Computed values

HSE06 on r²SCAN geometries gives an O atom (bonded to 3 In and 1 Zn; to 3 In without the defect; 2.79 Å from the defect) at interstitial H (charge -1; as H on metal; nearest metals In at 1.8 Å, In at 2.8 Å, Zn at 2.9 Å, Ga at 3.2 Å and In at 3.2 Å) in amorphous In-Ga-Zn-O (In:Ga:Zn = 10:1:1) (remark: such values missed their lab check; a learned potential made the glass; usually not the lowest form at this charge; includes a lasting rearrangement of the glass) a quadrupole coupling C_Q of ¹⁷O of 2.81 MHz.

r²SCAN gives an O atom (bonded to 2 Ga and 1 Zn; 3.21 Å from the defect) at an O vacancy (charge 0; the missing O was bonded to 3 Ga; nearest metals Ga at 1.3 Å, Ga at 1.4 Å, Ga at 3.0 Å, Ga at 3.2 Å and Ga at 3.5 Å) in a-Ga-Zn-O (cation ratio Ga:Zn = 5:1) (remark: such values missed their lab check; a learned potential made the glass; includes a lasting rearrangement of the glass; the sign means little, as η is near 1) a quadrupole coupling C_Q of ¹⁷O of 5.50 MHz and a field-gradient asymmetry η of 0.96.

r²SCAN gives an O atom (bonded to 2 Ga and 1 Zn; to 1 Ga and 2 Zn without the defect; 3.24 Å from the defect) at interstitial H (charge -1; as a hydroxyl; nearest metals Ga at 2.3 Å, Zn at 2.6 Å, Ga at 2.6 Å, In at 2.8 Å and In at 2.8 Å) in amorphous In-Ga-Zn-O (In:Ga:Zn = 2:1:3) (remark: such values missed their lab check; a learned potential made the glass; metals trap two of the electrons, and in HSE06 such forms are almost never as stable as charge +1; includes a lasting rearrangement of the glass) a quadrupole coupling C_Q of ¹⁷O of 5.86 MHz and a field-gradient asymmetry η of 0.25.

HSE06 on r²SCAN geometries gives an O atom (bonded to 1 Ga and 2 Zn; 3.07 Å from the defect) at interstitial H (charge +1; as a hydroxyl; nearest metals Ga at 2.3 Å, Zn at 2.4 Å, Zn at 2.4 Å, Ga at 2.7 Å and Zn at 2.7 Å) in amorphous In-Ga-Zn oxide (In:Ga:Zn = 1:3:2) (remark: such values missed their lab check; a learned potential made the glass; the sign means little, as η is near 1) a quadrupole coupling C_Q of ¹⁷O of 3.20 MHz.

LAK on r²SCAN geometries gives an O atom (bonded to 2 In and 2 Zn; 3.13 Å from the defect) at an O vacancy holding one H (charge +1; as H on metal; the missing O was bonded to 3 In and 1 Zn; nearest metals In at 2.1 Å, Zn at 2.4 Å, In at 2.6 Å, In at 2.7 Å and In at 3.0 Å) in a-In-Zn-O (cation ratio In:Zn = 2:1) (remark: such values missed their lab check; a learned potential made the glass; includes a lasting rearrangement of the glass) a quadrupole coupling C_Q of ¹⁷O of 2.68 MHz.

r²SCAN predicts that an O atom (bonded to 3 In and 1 Ga at 1.85 to 2.41 Å) in amorphous In-Ga-Zn-O (In:Ga:Zn = 3:2:1) (defect-free, quenched sample 4) (remark: such values missed their lab check; a learned potential made the glass) has a quadrupole coupling C_Q of ¹⁷O of 2.53 MHz and a field-gradient asymmetry η of 0.56.

HSE06 on r²SCAN geometries gives an O atom (bonded to 1 In and 2 Ga at 1.81 to 2.18 Å) in amorphous In-Ga-Zn-O (In:Ga:Zn = 1:4:1) (defect-free, quenched sample 6) (remark: such values missed their lab check; a learned potential made the glass) a quadrupole coupling C_Q of ¹⁷O of 5.64 MHz.

LAK on r²SCAN geometries gives an O atom (bonded to 1 In and 2 Ga; to 2 In and 2 Ga without the defect; 2.53 Å from the defect) at interstitial H (charge -1; as H on metal; nearest metals In at 1.7 Å, In at 2.7 Å, In at 2.9 Å, In at 3.3 Å and In at 3.4 Å) in a-In-Ga-O (cation ratio In:Ga = 2:1) (remark: such values missed their lab check; a learned potential made the glass; usually not the lowest form at this charge; includes a lasting rearrangement of the glass) a quadrupole coupling C_Q of ¹⁷O of 6.08 MHz.

HSE06 on r²SCAN geometries predicts that an O atom (bonded to 2 In and 1 Ga; 3.63 Å from the defect) at an O vacancy (charge 0; the missing O was bonded to 1 In and 2 Ga; nearest metals Ga at 1.3 Å, Ga at 1.8 Å, In at 2.4 Å, Ga at 3.3 Å and Ga at 3.6 Å) in amorphous In-Ga oxide (In:Ga = 1:5) (remark: such values missed their lab check; a learned potential made the glass) has a quadrupole coupling C_Q of ¹⁷O of 6.68 MHz.

r²SCAN predicts that an O atom (bonded to 3 Ga at 1.79 to 2.08 Å) in a-Ga-Zn-O (cation ratio Ga:Zn = 2:1) (defect-free, quenched sample 4) (remark: such values missed their lab check; a learned potential made the glass) has a quadrupole coupling C_Q of ¹⁷O of 4.65 MHz and a field-gradient asymmetry η of 0.66.

r²SCAN predicts that an O atom (bonded to 3 In and 1 Ga; 3.44 Å from the defect) at interstitial H (charge +1; as a hydroxyl; nearest metals Ga at 2.4 Å, Ga at 2.5 Å, In at 2.6 Å, In at 2.6 Å and In at 2.7 Å) in a-In-Ga-O (cation ratio In:Ga = 1:1) (remark: such values missed their lab check; a learned potential made the glass) has a quadrupole coupling C_Q of ¹⁷O of 1.91 MHz and a field-gradient asymmetry η of 0.46.

HSE06 on r²SCAN geometries predicts that an O atom (bonded to 2 In, 1 Ga and 1 Zn; 3.98 Å from the defect) at interstitial H (charge -1; as H on metal; nearest metals Zn at 1.9 Å, In at 1.9 Å, Zn at 2.2 Å, Zn at 2.5 Å and Zn at 3.2 Å) in amorphous In-Ga-Zn-O (In:Ga:Zn = 1:1:4) (remark: such values missed their lab check; a learned potential made the glass; usually not the lowest form at this charge; includes a lasting rearrangement of the glass) has a quadrupole coupling C_Q of ¹⁷O of -2.47 MHz.

r²SCAN predicts that an O atom (neighbours Ga at 1.82 Å (which has 4 O), Ga at 1.86 Å (4 O), Ga at 2.13 Å (5 O); 3.87 Å from the defect) at an O vacancy holding one H (charge -1; as H on metal; the missing O was bonded to 3 Ga; nearest metals Ga at 1.7 Å, Ga at 1.9 Å, Ga at 2.1 Å, Ga at 3.1 Å and Ga at 3.3 Å) in amorphous Ga2O3 (remark: such values missed their lab check; a learned potential made the glass; metals trap two of the electrons; includes a lasting rearrangement of the glass) has a quadrupole coupling C_Q of ¹⁷O of 4.14 MHz and a field-gradient asymmetry η of 0.79.

r²SCAN predicts that an O atom (bonded to 3 In and 1 Ga at 1.88 to 2.43 Å) in a-In-Ga-O (cation ratio In:Ga = 1:2) (defect-free, quenched sample 4) (remark: such values missed their lab check; a learned potential made the glass) has a quadrupole coupling C_Q of ¹⁷O of -2.98 MHz and a field-gradient asymmetry η of 0.68.

r²SCAN predicts that an O atom (bonded to 4 In; 2.75 Å from the defect) at interstitial H (charge -1; as H on metal; nearest metals In at 1.8 Å, In at 1.9 Å, In at 2.9 Å, In at 3.2 Å and In at 3.3 Å) in a-In-Ga-O (cation ratio In:Ga = 3:1) (remark: such values missed their lab check; a learned potential made the glass; usually not the lowest form at this charge) has a quadrupole coupling C_Q of ¹⁷O of 1.95 MHz and a field-gradient asymmetry η of 0.78.

HSE06 on r²SCAN geometries gives an O atom (bonded to 2 Ga and 2 Zn; 3.88 Å from the defect) at an O vacancy holding two H (charge +2; as one H on metal and a hydroxyl; the missing O was bonded to 1 Ga and 3 Zn; nearest metals Ga at 1.8 Å, Zn at 1.9 Å, Zn at 2.5 Å, Ga at 3.2 Å and Zn at 3.2 Å) in a-Ga-Zn-O (cation ratio Ga:Zn = 1:5) (remark: such values missed their lab check; a learned potential made the glass) a quadrupole coupling C_Q of ¹⁷O of 2.06 MHz.

LAK on r²SCAN geometries predicts that an O atom (bonded to 4 In; 3.71 Å from the defect) at interstitial H (charge -1; as H on metal; nearest metals In at 1.8 Å, In at 2.3 Å, In at 2.4 Å, In at 3.6 Å and In at 3.7 Å) in a-In-Zn-O (cation ratio In:Zn = 5:1) (remark: such values missed their lab check; a learned potential made the glass; usually not the lowest form at this charge; includes a lasting rearrangement of the glass) has a quadrupole coupling C_Q of ¹⁷O of 2.38 MHz.

r²SCAN predicts that an O atom (bonded to 1 In and 3 Zn at 1.86 to 2.20 Å) in a-In-Zn-O (cation ratio In:Zn = 1:3) (defect-free, quenched sample 7) (remark: such values missed their lab check; a learned potential made the glass) has a quadrupole coupling C_Q of ¹⁷O of 3.80 MHz and a field-gradient asymmetry η of 0.57.

HSE06 on r²SCAN geometries predicts that an O atom (bonded to 4 In; 3.12 Å from the defect) at an O vacancy (charge 0; the missing O was bonded to 2 In and 2 Zn; nearest metals In at 1.7 Å, Zn at 1.7 Å, In at 2.4 Å, Zn at 2.7 Å and Zn at 3.1 Å) in amorphous In-Ga-Zn-O (In:Ga:Zn = 5:1:6) (remark: such values missed their lab check; a learned potential made the glass; the sign means little, as η is near 1) has a quadrupole coupling C_Q of ¹⁷O of 1.86 MHz.

r²SCAN gives an O atom (bonded to 2 In and 1 Ga; 2.26 Å from the defect) at an O vacancy holding one H (charge -1; as H on metal; the missing O was bonded to 3 In; nearest metals In at 1.7 Å, In at 1.8 Å, In at 2.2 Å, Zn at 3.1 Å and In at 3.2 Å) in amorphous InGaZnO4 (a-InGaZnO4) (remark: such values missed their lab check; a learned potential made the glass; it may ionize in a larger cell; metals trap two of the electrons, and in HSE06 such forms are almost never as stable as charge +1) a quadrupole coupling C_Q of ¹⁷O of 6.64 MHz and a field-gradient asymmetry η of 0.48.

r²SCAN predicts that an O atom (bonded to 3 In and 1 Ga; to 3 In and 1 Zn without the defect; 3.61 Å from the defect) at an O vacancy holding one H (charge -1; as H on metal; the missing O was bonded to 1 In, 1 Ga and 2 Zn; nearest metals In at 1.7 Å, Zn at 2.1 Å, Zn at 2.2 Å, Ga at 2.6 Å and Ga at 3.5 Å) in amorphous In-Ga-Zn-O (In:Ga:Zn = 1:1:2) (remark: such values missed their lab check; a learned potential made the glass; metals trap two of the electrons, and in HSE06 such forms are almost never as stable as charge +1) has a quadrupole coupling C_Q of ¹⁷O of 2.73 MHz and a field-gradient asymmetry η of 0.37.

r²SCAN predicts that an O atom (bonded to 2 In and 1 Ga; 2.46 Å from the defect) at interstitial H (charge +1; as a hydroxyl; nearest metals In at 2.5 Å, In at 2.6 Å, In at 2.8 Å, In at 2.9 Å and Ga at 3.1 Å) in amorphous In-Ga-Zn-O (In:Ga:Zn = 2:3:1) (remark: such values missed their lab check; a learned potential made the glass) has a quadrupole coupling C_Q of ¹⁷O of 5.67 MHz and a field-gradient asymmetry η of 0.65.

LAK on r²SCAN geometries gives an O atom (bonded to 2 In; to 3 In without the defect; 1.49 Å from the defect) at interstitial H (charge -1; as a hydroxyl; nearest metals In at 2.3 Å, In at 2.7 Å, In at 2.7 Å, In at 2.8 Å and In at 3.1 Å) in amorphous In2O3 (a-In2O3) (remark: such values missed their lab check; a learned potential made the glass; it may ionize in a larger cell; metals trap two of the electrons, and in HSE06 such forms are almost never as stable as charge +1; includes a lasting rearrangement of the glass) a quadrupole coupling C_Q of ¹⁷O of -3.88 MHz.

r²SCAN gives an O atom (bonded to 2 Ga and 1 Zn; 3.66 Å from the defect) at interstitial H (charge +1; as a hydroxyl; nearest metals Ga at 2.4 Å, Ga at 2.5 Å, In at 2.6 Å, Ga at 2.7 Å and In at 3.0 Å) in amorphous In-Ga-Zn-O (In:Ga:Zn = 1:2:1) (remark: such values missed their lab check; a learned potential made the glass) a quadrupole coupling C_Q of ¹⁷O of 5.20 MHz and a field-gradient asymmetry η of 0.66.